Calculated properties

With r2SCAN, we obtain for Ag₂BaSiSeS₃ in P1 an effective longitudinal optical phonon frequency of 21 meV.
Calculations on positive charge carriers (holes) in BiAuK₂ in Cmcm with r2SCAN with spin–orbit coupling (remark: The undoped crystal's own electrons and holes change the coefficient by 10 μV/K or more up to 10¹⁸ per cm³ at 900 K, and the second set's often at heavier doping and lower temperature too. Those values hang on the gap, and on giving electrons and holes the same relaxation time. r2SCAN usually makes a gap too narrow. HSE06 gives these bands a gap of 1.28 eV) yield a Seebeck coefficient at room temperature and a carrier concentration of 1e+18 cm⁻³ of 634 uV/K, a Seebeck coefficient at room temperature and a carrier concentration of 1e+19 cm⁻³ of 436 uV/K, a Seebeck coefficient at room temperature and a carrier concentration of 1e+20 cm⁻³ of 242 uV/K and a Seebeck coefficient at room temperature and a carrier concentration of 1e+21 cm⁻³ of 91 uV/K.